At the r2SCAN + SOC level, free holes in Ba3Te2O9 (space group P63/mmc, no. 194) shows a maximum S²σ/τ at 300 K of 12 ×10¹⁰ W/(m K² s), a maximum S²σ/τ at 600 K of 16 ×10¹⁰ W/(m K² s) and a maximum S²σ/τ at 900 K of 18 ×10¹⁰ W/(m K² s).